Computed values

With r2SCAN+rVV10, we obtain for Ni2Te3 in R-3m a mean Bader charge (Ni) of 0.03 e and a mean Bader charge (Te) of -0.02 e.
Calculations on MnRh₂Ir in I4/mmm with r2SCAN yield a mean Bader charge (Mn) of 0.93 e, a mean Bader charge (Rh) of -0.23 e and a mean Bader charge (Ir) of -0.48 e.
With r2SCAN, we obtain for lutetium (Lu) in R3̄m a mean Bader charge (Lu) of 0.01 e.
Calculations on HfZr₃Sn₂C₂ in P3m1 with r2SCAN yield a mean Bader charge (Hf) of 1.67 e, a mean Bader charge (Zr) of 1.60 e, a mean Bader charge (Sn) of -1.00 e and a mean Bader charge (C) of -2.23 e.
Calculations on Tl2LaBiSe4 in P2/m with r2SCAN+rVV10 yield a mean Bader charge (Tl) of 0.56 e, a mean Bader charge (La) of 1.82 e, a mean Bader charge (Bi) of 1.16 e and a mean Bader charge (Se) of -1.02 e.
With r2SCAN+rVV10, we obtain for C11H12N4O in P-1 a mean Bader charge (C) of 0.35 e, a mean Bader charge (H) of 0.14 e, a mean Bader charge (O) of -1.27 e and a mean Bader charge (N) of -1.06 e.
Calculations on SrLa₂Se₃ in P3̄m1 with r2SCAN+rVV10 yield a mean Bader charge (Sr) of 1.46 e, a mean Bader charge (La) of 1.56 e and a mean Bader charge (Se) of -1.53 e.
Calculations on ordered CdSe₀.₅S₀.₅ in P3m1 with r2SCAN+rVV10 yield a mean Bader charge (Cd) of 0.88 e, a mean Bader charge (Se) of -0.82 e and a mean Bader charge (S) of -0.94 e.
Calculations on RbIn₅Br₆ in C2/m with r2SCAN+rVV10 yield a mean Bader charge (Rb) of 0.84 e, a mean Bader charge (In) of 0.71 e and a mean Bader charge (Br) of -0.73 e.
With r2SCAN, we obtain for Hf₅FeSb₂ in I4/mcm a mean Bader charge (Hf) of 1.01 e, a mean Bader charge (Fe) of -1.66 e and a mean Bader charge (Sb) of -1.71 e.
Calculations on Li₂CrO₂ in Immm with r2SCAN+U yield a mean Bader charge (Li) of 0.88 e, a mean Bader charge (Cr) of 1.30 e and a mean Bader charge (O) of -1.53 e.
Calculations on Ca₃MnI₈ in R3̄m with r2SCAN+U+rVV10 yield a mean Bader charge (Ca) of 1.51 e, a mean Bader charge (Mn) of 1.23 e and a mean Bader charge (I) of -0.72 e.